Simulation summary

- monoclinic Ag<sub>7</sub>In<sub>2</sub>Sn [Cm]: PET-OMat-S (machine-learned potential) mean atomic volume 19.6 Å³ per atom
- YNi4Sb2 [P42/mnm]: r2SCAN meta-GGA mean atomic volume 16.1 Å³ per atom
- tetragonal Ca<sub>2</sub>Pd<sub>3</sub> [P4/mbm]: GGA-PBEsol mean atomic volume 20.1 Å³ per atom
- rhombohedral MgS<sub>2</sub> [R-3m]: GGA-PBEsol mean atomic volume 20.2 Å³ per atom
- tetragonal MgZr<sub>4</sub>N<sub>5</sub> [I4/m]: r2SCAN meta-GGA mean atomic volume 11.8 Å³ per atom
- hexagonal Nb<sub>2</sub>ZnAl<sub>3</sub> [P6<sub>3</sub>/mmc]: r2SCAN meta-GGA mean atomic volume 15.4 Å³ per atom
- Cs3RbF8 [Immm]: r2SCAN+SOC mean atomic volume 20.4 Å³ per atom
- ScBiSe3 [Cm]: r2SCAN+D3(BJ) mean atomic volume 26.3 Å³ per atom